amorphous InGaZnO4 with a low mass density of 4.75 g cm⁻³, Ga atom (neighbours O at 1.80, 1.81 and 1.91 Å; nearest metal Ga at 2.97 Å; 1.84 Å from the defect) with the most spin in its sphere at an O vacancy (charge +1; the missing O was bonded to 1 In and 2 Ga; nearest metals In at 1.7 Å, Ga at 1.8 Å, Ga at 2.3 Å, Ga at 3.2 Å and Ga at 3.6 Å) by HSE06 on r2SCAN geometries (remark: not checked against measurements; a learned potential made the glass; this method's Ga and In couplings were 30 to 70% too small in two measured radicals; the isotropic part lacks core polarization; this form is never the stable one in HSE06) -> Ga-69 isotropic HFCC 1204 MHz, principal value of A(⁶⁹Ga) with the smallest magnitude 1147 MHz, principal ⁶⁹Ga HFCC (middle in magnitude) 1149 MHz, gallium-69 principal hyperfine parameter A of largest magnitude 1317 MHz
amorphous Ga2O3, Ga atom (neighbours O at 1.85, 1.87, 1.89, 1.97 and 2.12 Å; nearest metal Ga at 3.00 Å; 4.21 Å from the defect) at an O vacancy holding one H (charge 0; as H on metal; the missing O was bonded to 2 Ga; nearest metals Ga at 1.2 Å, Ga at 2.2 Å, Ga at 3.2 Å, Ga at 3.5 Å and Ga at 3.5 Å) by r²SCAN (remark: not checked against measurements; a learned potential made the glass; this method's Ga and In couplings were 30 to 70% too small in two measured radicals; the isotropic part lacks core polarization; this form is never the stable one in HSE06) -> Ga-69 isotropic HFCC 24.0 MHz, principal value of A(⁶⁹Ga) with the smallest magnitude 22.7 MHz, principal ⁶⁹Ga HFCC (middle in magnitude) 23.2 MHz, gallium-69 principal hyperfine parameter A of largest magnitude 26.2 MHz
amorphous InGaZnO_x (In/Ga/Zn molar ratio 2/1/3), Ga atom (neighbours O at 1.82, 1.83 and 1.91 Å; nearest metal Ga at 2.81 Å; 2.03 Å from the defect) with the most spin in its sphere at an O vacancy (charge +1; the missing O was bonded to 1 In, 1 Ga and 1 Zn; nearest metals Ga at 2.0 Å, Zn at 2.2 Å, In at 2.3 Å, In at 2.9 Å and Zn at 3.2 Å) by r²SCAN (remark: not checked against measurements; a learned potential made the glass; this method's Ga and In couplings were 30 to 70% too small in two measured radicals; the isotropic part lacks core polarization; this form is never the stable one in HSE06) -> Ga-69 isotropic HFCC 1564 MHz, principal value of A(⁶⁹Ga) with the smallest magnitude 1500 MHz, principal ⁶⁹Ga HFCC (middle in magnitude) 1503 MHz, gallium-69 principal hyperfine parameter A of largest magnitude 1689 MHz
amorphous InGaZnO_x (In/Ga/Zn molar ratio 1/1/2), Ga atom (neighbours O at 1.83, 1.83, 1.85 and 1.89 Å; nearest metal Ga at 2.87 Å; 2.71 Å from the defect) at interstitial H (charge 0; as H on metal; nearest metals Zn at 1.8 Å, Ga at 2.7 Å, Zn at 2.9 Å, In at 2.9 Å and In at 3.2 Å) by r²SCAN (remark: a learned potential made the glass; the structure isn't a minimum in HSE06; this method's Ga and In couplings were 30 to 70% too small in two measured radicals; the isotropic part lacks core polarization; this form is never the stable one in HSE06) -> Ga-69 isotropic HFCC -22.1 MHz, principal value of A(⁶⁹Ga) with the smallest magnitude -21.6 MHz, principal ⁶⁹Ga HFCC (middle in magnitude) -22.2 MHz, gallium-69 principal hyperfine parameter A of largest magnitude -22.6 MHz
amorphous Ga-Zn oxide (Ga:Zn = 5:1), Ga atom (neighbours O at 1.84, 1.85, 1.88 and 1.94 Å; nearest metal Ga at 2.69 Å; 4.61 Å from the defect) at an O vacancy (charge +1; the missing O was bonded to 3 Ga; nearest metals Ga at 2.0 Å, Ga at 2.4 Å, Ga at 2.5 Å, Ga at 3.1 Å and Zn at 3.5 Å) by r²SCAN (remark: not checked against measurements; a learned potential made the glass; this method's Ga and In couplings were 30 to 70% too small in two measured radicals; the isotropic part lacks core polarization; this form is never the stable one in HSE06) -> Ga-69 isotropic HFCC 85.6 MHz, principal value of A(⁶⁹Ga) with the smallest magnitude 83.2 MHz, principal ⁶⁹Ga HFCC (middle in magnitude) 83.9 MHz, gallium-69 principal hyperfine parameter A of largest magnitude 89.8 MHz
In-Ga-O in the amorphous phase (In:Ga at. ratio 1:5), Ga atom (neighbours O at 1.88, 1.90, 1.98, 1.98 and 2.01 Å; nearest metal Ga at 2.88 Å; 4.74 Å from the defect) at an O vacancy holding one H (charge 0; as H on metal; the missing O was bonded to 3 Ga; nearest metals Ga at 1.9 Å, Ga at 1.9 Å, Ga at 2.0 Å, Ga at 3.1 Å and Ga at 3.6 Å) by HSE06 on r2SCAN geometries (remark: not checked against measurements; a learned potential made the glass; this method's Ga and In couplings were 30 to 70% too small in two measured radicals; the isotropic part lacks core polarization; this form is never the stable one in HSE06) -> Ga-69 isotropic HFCC 38.3 MHz, principal value of A(⁶⁹Ga) with the smallest magnitude 37.2 MHz, principal ⁶⁹Ga HFCC (middle in magnitude) 37.2 MHz, gallium-69 principal hyperfine parameter A of largest magnitude 40.5 MHz
In-Ga-O in the amorphous phase (In:Ga at. ratio 1:2), Ga atom (neighbours O at 1.85, 1.90, 1.99 and 2.03 Å; nearest metal Ga at 2.73 Å; 1.8 Å from the defect) at an O vacancy (charge +1; the missing O was bonded to 3 Ga; nearest metals Ga at 1.8 Å, Ga at 2.0 Å, Ga at 2.2 Å, In at 3.3 Å and Ga at 3.4 Å) by r²SCAN (remark: not checked against measurements; a learned potential made the glass; this method's Ga and In couplings were 30 to 70% too small in two measured radicals; the isotropic part lacks core polarization; this form is never the stable one in HSE06) -> Ga-69 isotropic HFCC 851 MHz, principal value of A(⁶⁹Ga) with the smallest magnitude 811 MHz, principal ⁶⁹Ga HFCC (middle in magnitude) 813 MHz, gallium-69 principal hyperfine parameter A of largest magnitude 929 MHz
amorphous Ga-Zn oxide (Ga:Zn = 1:1), Ga atom (neighbours O at 1.83, 1.84, 1.85 and 1.87 Å; nearest metal Ga at 3.06 Å; 4.98 Å from the defect) at an O vacancy holding one H (charge 0; as H on metal; the missing O was bonded to 2 Ga and 1 Zn; nearest metals Zn at 1.8 Å, Ga at 1.9 Å, Ga at 2.1 Å, Zn at 3.4 Å and Ga at 3.5 Å) by r²SCAN (remark: not checked against measurements; a learned potential made the glass; this method's Ga and In couplings were 30 to 70% too small in two measured radicals; the isotropic part lacks core polarization; this form is never the stable one in HSE06) -> Ga-69 isotropic HFCC 70.1 MHz, principal value of A(⁶⁹Ga) with the smallest magnitude 67.6 MHz, principal ⁶⁹Ga HFCC (middle in magnitude) 68.0 MHz, gallium-69 principal hyperfine parameter A of largest magnitude 74.8 MHz